{"compound": "IrPTe", "space_group": "P213", "method": "r2SCAN meta-GGA", "theoretical widest gap in the density of states around EF [eV]": 1.109, "theoretical HOMO-LUMO energy gap ΔEHL [eV]": 1.109}
{"compound": "Cu3AsSe4", "space_group": "Pmm2", "method": "r2SCAN meta-GGA", "density of states N(E) averaged over approximately EF ± 0.4 eV [states/eV per atom]": 0.518}
{"compound": "Cs2GeCl5Br", "space_group": "I4mm", "system": "(100) slab, 3.7 Å thick film", "method": "r2SCAN meta-GGA", "surface energy [J/m²]": 0.1}
{"compound": "Zn6S5Te", "space_group": "C2", "system": "(100) surface, 11.6 Å film", "method": "HSE06 hybrid DFT", "valence band maximum below the vacuum level [eV]": 6.3}
{"compound": "HgMnC4N4Se4", "space_group": "P1", "system": "substitutional P impurity at the Se site, 1 in every 8 substituted", "method": "PBEsol+DMFT", "maximum dynamically screened moment of a d shell in the paramagnetic state [Bohr magnetons]": 4.705, "maximum short-time (τ = 0) d-shell moment [Bohr magnetons]": 4.736}
{"compound": "Hf3Sc3Mn2Ru4", "space_group": "I4/mmm", "method": "PBEsol+DMFT", "maximum dynamically screened moment of a d shell in the paramagnetic state [Bohr magnetons]": 2.062, "maximum short-time (τ = 0) d-shell moment [Bohr magnetons]": 2.660}
{"compound": "RhIrLa2B2N2", "space_group": "P-4m2", "method": "HSE06 hybrid DFT", "density of states N(E) averaged over approximately EF ± 0.2 eV [states/eV per atom]": 0.154}
{"compound": "Hg3CdTe4", "space_group": "Amm2", "system": "substitutional Au impurity at the Hg site (site 1 of 2), 1 in every 12 substituted", "method": "DFT (PBEsol)", "energy of substitution [eV]": 0.7}
{"compound": "ScZn2Ga", "space_group": "P4/mmm", "system": "neutral Ga vacancy, 32-atom cell, from the pure elements", "method": "DFT-LDA", "remark": "doubtful: it includes the strain energy of another functional's geometry", "defect formation energy [eV]": 2.0}
{"compound": "Sb4Se3Te3", "system": "substitutional Pb impurity at the Sb site (site 2 of 4) in a sheet, 1 in every 8 substituted", "method": "DFT (PBEsol)", "remark": "doubtful: the moment doesn't fit the electron count, so bands are partly filled on this k-mesh", "total magnetic moment per cell [Bohr magnetons]": 0.773, "maximum atom-resolved spin moment [Bohr magnetons]": 0.062}
{"compound": "MgCr5Te3Se5", "space_group": "Cm", "method": "DFT (PBEsol)", "remark": "doubtful: the cell and its end members may not have kept one structure", "ΔE_mix vs. F-43m MgCr5Te8 and F-43m MgCr5Se8 [meV/atom]": -8.736}
{"compound": "AlPt2Y3Mg3", "space_group": "P-62m", "system": "(10-10) slab, 6.4 Å thick film", "method": "DFT (PBEsol)", "remark": "doubtful", "density of states N(E) averaged over approximately EF ± 0.2 eV [states/eV per atom]": 0.744}